We ran LDA on hexagonal HfVN2(11-20) surface in No. 187 (8.9 Å slab) and found that its density of states within about 0.2 eV of the Fermi level is 0.643 states/eV per atom, its spin polarisation near the Fermi level is 23.59 % and its largest spin moment on one atom is 1.380 μB.
When hexagonal PaPt3 in No. 194 is calculated with LDA, the density of states within about 0.2 eV of the Fermi level is 0.456 states/eV per atom.
We ran optB88-vdW on a (001) slab of Ta2VC3 (thickness ≈ 14 Å, indexed as {110} in the underlying cubic cell, Nb substituted for the outermost Ta) and found that its density of states within about 0.2 eV of the Fermi level is 0.595 states/eV per atom.
We ran LDA on a sheet of MoReS4 in Cm (1 layer) and found that its density of states within about 0.2 eV of the Fermi level is 0.473 states/eV per atom.